Q: What does LAK give for Ge2 Mg1 S2 Se1 (Immm) (remark: doubtful)?
A: The hole effective mass (harmonic mean over directions) is 0.161 m₀.

Q: What does DFT-LDA give for Cu2 Mg1 Se1 Si1 Te3 (Cm)?
A: The volume is 25.4 Å^3/atom.

Task: estimate the PET-MAD-S 1.6 (machine-learned potential) result for Ag1 Cu1 Hf1 Pt1 (I-4m2).
Answer: E_f -0.44 eV per atom

Task: estimate the WC result for Mg2 Se1 Te1 (R-3m).
Answer: E_f -1.08 eV per atom

Q: What does N12 give for Nb1 Si6 Ti1 V1 (Fmm2)?
A: The calculated Eg is 0.00 eV.

Q: What does DFT-LDA give for S3 Se3 V2 Zr1 (P3m1)?
A: The magnetic moment is 0.23 Bohr magnetons per atom.

Q: What does hybrid DFT (HSE06) give for Cd2Sn2AsP2Sb (C2) (remark: doubtful: it includes the strain energy of another functional's geometry)?
A: The E_f is -0.12 eV per atom.

Task: estimate the DFT (r2SCAN) result for Mg3 Se4 Zn1 (P-43m).
Answer: static k value 7.4

Q: What does r2SCAN-L give for Bi1 Ga2 Sb1 Se4 Te2 (Cm) (remark: doubtful: so small a gap may close between the k-points)?
A: The calculated Eg is 0.02 eV.

Task: estimate the DFT (PBEsol) result for As1 B3 N2 (P3m1) (under an applied pressure of 2 GPa).
Answer: volume 8.1 Å^3/atom

Task: estimate the AM05 result for Br4 Cs3 Fr2 H1 (Cm) (remark: doubtful: it includes the strain energy of another functional's geometry).
Answer: E_f -1.44 eV per atom

Q: What does DD-PBE0 give for Br1 Cu1 O2 Sr2 (R-3m)?
A: The calculated Eg is 5.02 eV.